First-principles data

When the reaction NbHCp2* → NbCp2* + H* on Si-terminated NbSi2(10-12) is calculated with r2SCAN+rVV10//rev-vdW-DF2 (remark: the same calculation in rev-vdW-DF2 missed its lab check; the surface itself rearranges; the barrier may be far too high, as the path may not begin at the reactant's lowest pose), the Ea from the adsorbed reactant is 0.88 eV.

When gold replacing hafnium (Au_Hf) in monoclinic HfO2 (charge +2, spin 1/2, about C1 symmetry, nucleus: Hf with 7 O at 2.02 to 2.24 Å, 2.15 Å from the atom with the most spin) is calculated with HSE06 hybrid DFT (remark: the isotropic part lacks core polarization), the ¹⁷⁷Hf Fermi contact hyperfine interaction is -18.2 MHz and the axial part (A∥ − A_iso)/2 of the ¹⁷⁷Hf hyperfine tensor is -0.64 MHz.

We ran HSE06-D3//r2SCAN+rVV10 on CO/H:4H-SiC(0001), with each top-layer Si bonded to a single H (non-dissociative adsorption, θ = 1.02 nm⁻²) (remark: not checked against measurements) and found that its adsorption energy, defined as E(adsorbate/surface) − E(surface) − E(free adsorbate) is -0.12 eV.

We ran r2SCAN molecular dynamics on the recoil ejection of O from the surface of clean (-111) surface of monoclinic ZrO2 (10.6 eV primary knock-on atom O in the topmost position, 2 O–Zr bonds to the slab, directed along the normal toward vacuum, 1.33 nm² cell, 0 K, one simulation) and found that its mag. moment on the O (atomic spheres, 4.9 fs) is 0.00 μ_B, its mag. moment on the O (atomic spheres, 10.56 fs) is 0.00 μ_B, its mag. moment on the O (atomic spheres, 16.35 fs) is 0.69 μ_B, its mag. moment on the O (atomic spheres, 24.68 fs) is 0.96 μ_B, its mag. moment on the O (atomic spheres, 34.19 fs) is 1.05 μ_B and its mag. moment on the O (atomic spheres, 44.9 fs) is 1.14 μ_B.

When the reaction N-H* + Mo(NtBu)2(NMe2)2 → N-Mo(NtBu)2(NMe2)* + HNMe2 (Mo(NtBu)2(NMe2)2 = bis(tert-butylimido)bis(dimethylamido)molybdenum) at a full inhibitor layer of acetic acid (bound by AcOH + NH2* → C2H3O2* + NH3; 4.3 per nm²) on amorphous Si3N4 with surface densities of 4.3 NH2 and 4.3 NH per nm² (surface cell area 1.16 nm², p = 10 Pa) is calculated with transition-state theory on HSE06-D3(BJ)//r2SCAN+rVV10 (remark: not checked against measurements; an unconfirmed saddle; its edge-sharing tetrahedra may be unusually reactive; one patch of a glass that a learned potential made; the slab has a lower form; with estimated vibrations), the log10(k_−1/s⁻¹) for the reverse step at 250 °C is 12.0 and the log10 of the reactive uptake coefficient at 250 °C is -23.3.

We ran CCSD(T)//ωB97X-D3(BJ) on the gas-phase dissociative electron attachment e⁻ + SiH2(iBu) → SiH(iBu) + H⁻ (remark: not checked against measurements) and found that its thermochemical threshold at 0 K is 2.13 eV.

We ran PBE0-D3(BJ)/SMD//B3LYP-D4 on the aqueous cleavage of the In-P bond of In(OH)2(H2O)-PH2 (a cluster model of InP) by HCl (3 further explicit waters, etchant at 1 mol/L, its parts already together, a path on which the metal first binds the new group) (remark: this method missed its lab check; the change with temperature is unreliable; the metal has fewer neighbors than in many solids, so may react far more easily than its film; the metal may hold too few waters; ωB97M-V's barriers on metals are below measured ones) and found that its log10 k (Eyring, per bond, k in s⁻¹, 80 °C, 1 M preassociated etchant) is 0.4.

We ran harmonic transition-state theory on optB88-vdW//rev-vdW-DF2 on AlClF* → AlCl* + F* on Al/Co-terminated CoAl(110) (remark: the same calculation in rev-vdW-DF2 missed its lab check on barriers) and found that its log10 of the rate constant of the forward reaction in s⁻¹ at 200 °C is 6.0, its log10 of the rate constant of the forward reaction in s⁻¹ at 300 °C is 7.2, its log10 of the rate constant of the forward reaction in s⁻¹ at 400 °C is 8.0 and its log10(k_rev/s⁻¹) at 300 °C, per site at unit coverages is 11.8.

We ran rev-vdW-DF2//r2SCAN+rVV10 on the ligand transfer F* + HCl → Cl* + HF, which hands Cl to a top Si atom (originally bonded to 3 O and 1 F) on amorphous SiO2 with 4.1 F per nm² (1.45 nm² cell) (remark: not checked against measurements; one patch of a glass that a learned potential made) and found that its E_ads before reaction (negative = bound) is -0.25 eV, its reaction energy ΔE = E(separated products) − E(separated reactants) is 0.52 eV, its reaction energy before product desorption, relative to the separated reactants is 0.28 eV and its product desorption energy is 0.24 eV.

When the gas-phase dissociative electron attachment e⁻ + BCl2(NSi2H6) → BCl(NSi2H6)⁻ (rearranged) + Cl is calculated with r2SCAN-D4//ωB97X-D3(BJ) (remark: not checked against measurements), the thermochemical threshold at 0 K is 2.40 eV.

When a Si dangling bond (backed by two Si and one Ge, a centre of the Pb family) near the interface of SiO2/Si0.75Ge0.25(001) strained to Si (0.9 Å into the Si0.75Ge0.25 from interface 1, total charge +1, reaction: Si-H + H in a bond of the channel → bare Si + H2) is calculated with HISS + transition-state theory with a kT/h prefactor (remark: one path at one site in one model; the same calculation in HSE06 missed its lab check), the log10 of the reverse-reaction rate per second with zero-point vibrational energy correction, 125 °C is 5.4 and the log10 of the reverse-reaction rate per second with zero-point vibrational energy correction, 400 °C is 8.7.

We ran optB88-vdW on rev-vdW-DF2 geometries on an ordered monolayer of the phosphonic acid C11H25O3P (R-PO(OH)2 → RPO3H* + ½ H2, R = undecyl) on clean Ru(0001) single-crystal surface (grafting density 3.17 molecules/nm², 1 per simulation cell) (remark: not checked against measurements) and found that its reaction energy per molecule relative to the uncoated surface and gas-phase molecules (negative = favorable) is -3.20 eV.

We ran r2SCAN meta-GGA on cleavage fracture on (111) planes in NbC (Fm-3m, #225) (cleavage between adjacent C and Nb planes spaced 1.29 Å apart) (remark: not checked against measurements) and found that its work of cleavage into two relaxed (1×1) surfaces is 8.43 J/m2, its rigid decohesion energy (sum over both surfaces, no relaxation) is 9.89 J/m2, its σ_max of the rigid traction–separation curve is 65.5 GPa, its separation δ at maximum traction is 0.68 Å and its unrelaxed cleavage energy per broken bond is 1.79 eV.

We ran r2SCAN meta-GGA on a substrate-free layer, 1.89 nm thick, parallel to the (111) plane of Al3Sc (Pm-3m, #221) (thickness: 8 atomic layers, adsorbate: F (ordered, top side only), coverage: 3.5 atoms/nm²) and found that its density of states at the Fermi energy per conductor atom is 0.333 states/(eV atom).

When an O atom (bonded to 3 In and 1 Zn at 2.03 to 2.32 Å) in amorphous In-Ga-Zn-O (In:Ga:Zn = 2:1:2) (defect-free, melt-quenched sample 1) is calculated with LAK on r2SCAN geometries (remark: such values missed their lab check; a learned potential made the glass; the sign means little, as η is near 1), the ¹⁷O C_Q is -1.69 MHz.

We ran ωB97X-D3(BJ) on the gas-phase oxidative addition Mo(CO)5 + SiH4 → MoH(SiH3)(CO)5 (remark: a species has a lower, rearranged form) and found that its Hirshfeld atomic charge q(Mo) in the product is 0.17 e.

When the etch step (*Si)SiF3 + H2O(g) → *SiH + SiF3(OH)(g) (H2O breaking the last Si-Si back bond; once the site has reacted with 2 F2) on Si(100)-(2×1), with one F on each dimer atom (1.18 nm² cell) is calculated with r2SCAN+rVV10 (remark: its k-points omit Γ, so the gap may be too wide), the position of the slab's highest filled level prior to reaction, with the vacuum level set to zero is -6.89 eV and the slab LUMO energy vs. vacuum before the reaction step is -5.26 eV.

We ran LAK ΔSCF on r2SCAN geometries on a Ga atom (neighbours O at 1.82, 1.85 and 1.88 Å; H at 1.62 Å; nearest metal Zn at 2.96 Å; 1.62 Å from the defect) at an O vacancy holding two H (charge +2; as one H on metal and a hydroxyl; the missing O was bonded to 2 In, 1 Ga and 1 Zn; nearest metals Zn at 2.0 Å, Ga at 2.1 Å, In at 2.6 Å, In at 2.7 Å and Ga at 3.3 Å) in low-density amorphous InGaZnO4 (4.75 g/cm³) (remark: not checked against measurements; a learned potential made the glass; without the cell's charged background, about 0.2 eV higher per unit of positive charge) and found that its Ga 2p binding energy relative to the average for gallium in the defect-free film is 0.21 eV.

When a vacancy–vacancy defect pair (V_O–V_O) in wurtzite ZnO (total magnetization (μB): 0 for q = +2, 1 for q = +1) is calculated with HSE06 hybrid DFT (remark: one charge is never the lowest (negative U); such barriers missed their lab check, and real ones can be far lower), the classical hole-capture energy barrier from the crossing of the configuration-coordinate curves, initial charge +1 is 0.20 eV.

When the capture of a free electron by vapor-phase Os(OH)2 with dissociation to Os(OH)⁻ + OH is calculated with CCSD(T)//ωB97X-D3(BJ) (remark: not checked against measurements; a ground state's spin is unsure), the thermochemical threshold at 0 K is 3.06 eV.

We ran HSE06 on r2SCAN geometries on an extra Na atom in amorphous Nb2O5 (charge +1, Fermi level at mid-gap, mean over cells' lowest sites) (remark: not checked against measurements; a learned potential made the glass) and found that its solution energy referenced to the isolated Na atom is -4.58 eV.

When one NH3 molecule in hybrid organosilica glass (SiCOH) with CH2 substituted for one in four bridging oxygens (simulation cell Si32C16O48H32) (at rest in the deepest energy well of a single cell, centered 2.53 Å from the closest atom of the undisturbed matrix, with a closest contact of 2.44 Å between H and O) is calculated with r2SCAN+rVV10 (remark: the glass is a bond-switching model), the 7th highest harmonic frequency of the guest (host atoms fixed) is 300 cm-1, the 8th highest harmonic frequency of the guest (host atoms fixed) is 270 cm-1, the 9th highest harmonic frequency of the guest (host atoms fixed) is 130 cm-1 and the 10th highest harmonic frequency of the guest (host atoms fixed) is 110 cm-1.

We ran HSE06 hybrid DFT on ruthenium replacing aluminum (Ru_Al) in α-Al2O3 (total magnetic moment 1 μB for q = -2 and 2 μB for q = -3, metastable configuration at q = -2) (remark: one charge is never the lowest (negative U); such energies were too low in their lab check) and found that its E_abs for electron photoemission to the conduction band from q = -3 (vertical) is 2.68 eV and its vertical emission energy for radiative capture of a hole by the defect in charge state -3 is 5.43 eV.

We ran DLPNO-CCSD(T)/CBS//B3LYP-D4 plus ωB97M-V/SMD solvation on cleavage of the Si–O bond in Si(CH3)2(OH)-OSiH3, a molecular model of low-k organosilicate glass, by aqueous HF (3 added explicit waters, c(etchant) = 1 mol/L, along the associative path) (remark: this method missed its lab check) and found that its Gibbs free energy of association of the separated reactants into the reactant complex at 25 °C is 27.7 kJ mol⁻¹, its ΔG(separated reactants → TS1) for Si-F formation with 3 H transfers at 25 °C is 93.3 kJ mol⁻¹, its relative free energy ΔG of the adduct IM1 at 25 °C (separated reactants taken as zero) is 79.3 kJ mol⁻¹, its G(INT2, adduct) − G(separated reactants) at 25 °C is 83.8 kJ mol⁻¹ and its free energy of the product complex with respect to the isolated reactants at 25 °C is 12.3 kJ mol⁻¹.

When Ti on Ga's site in alpha-Ga2O3 (R-3c) (with the pure elements as reservoirs) is calculated with rev-vdW-DF2 with HSE06 band edges (remark: not checked against measurements), the formation energy for EF in the middle of the band gap is -4.05 eV and the equilibrium charge state for a mid-gap Fermi level is 1 e.

We ran r2SCAN+rVV10 on the etch step NF3(g) → F (on 1 Ge) + NF2 (on 1 Ge) (NF3 breaking its N-F bond) on clean Ge(100) surface in the p(2×2) buckled-dimer reconstruction (1.28 nm² surface cell) (remark: not checked against measurements) and found that its E_ads before reaction (negative = bound) is -0.26 eV and its reaction energy relative to the separated reactants is -3.25 eV.

When Na interstitial in a-WN (initial guess: largest voids, structure relaxed, mean across sites) is calculated with PBEsol on r2SCAN geometries (remark: the same calculation in r2SCAN missed its lab check; a learned potential made the glass; other atoms move most in some hops; single hops understate the barrier to diffusion), the smallest single-jump activation barrier is 2.61 eV and the solution energy at the transition state of the lowest-barrier hop (bulk Na reference) is 2.27 eV.

When the first transition state in the aqueous cleavage of the Si-H bond of Si(GeH3)2(OH)-H (a cluster model of SiGe) by OH⁻ (3 further explicit waters, etchant at 1 mol/L, associative path; at this point: Si-O forms and 2 H transfers) is calculated with ωB97M-V/SMD//B3LYP-D4, the Wiberg bond order between the central Si and the leaving H is 0.84, the intrinsic atomic orbital (IAO) charge on the Si center is 0.81 e, the net atomic charge of the leaving H from IAO population analysis is -0.23 e and the Wiberg bond index of the forming Si–O bond is 0.16.

We ran ωB97M-V/SMD//B3LYP-D4 on Si-O bond breaking by HF2⁻ in the water-solvated Si(OSiH3)2(CH3)-OSiH3 cluster model of a low-permittivity organosilicate (3 added explicit waters, c(etchant) = 1 mol/L, along the associative path) (remark: this method missed its lab check; the change with temperature is unreliable) and found that its effective activation Gibbs energy at 80 °C (maximum rise above the lowest preceding minimum, reactants included) is 72.5 kJ mol⁻¹ and its decadic logarithm of the Eyring–Polanyi rate per bond in s⁻¹ at 80 °C with etchant at 1 mol dm⁻³ is 2.1.

We ran r2SCAN-D4//PBE0-D3(BJ) on the gas-phase reaction SiH3(NHMe) → SiH4 + HN=CH2 (remark: not checked against measurements) and found that its ΔH‡ (298 K), one step is 317.2 kJ mol⁻¹.

When Cl on P's site in zinc-blende InP (F-43m) (charge +2, no free-carrier scattering, 1e20 defects/cm³) is calculated with r2SCAN + T-matrix and Boltzmann transport (remark: this method missed its lab check on dopants that give free carriers), the phonon thermal conductivity at 300 K with the defect's mass mismatch but unchanged force constants is 63.9 W/m-K.

We ran r2SCAN+rVV10 on rutile TiO2 with 3.5 substitutions per nm² (2 Br for one O) on its originally clean (110) facet (1.15 nm² surface cell) (remark: sensitive to the slab's thickness) and found that its q_Ti from Bader analysis before modification, averaged over surface Ti that will bond to 1 added Br is 2.33 e, its avg. Bader partial charge, surface Ti carrying 1 added Br, after modification is 2.27 e, its average initial length of the Ti–O back bonds left unbroken by the modification, for surface Ti atoms that bond to 1 added Br is 1.961 Å and its mean Ti–O back-bond length after modification, intact back bonds of surface Ti bonded to 1 added Br is 1.973 Å.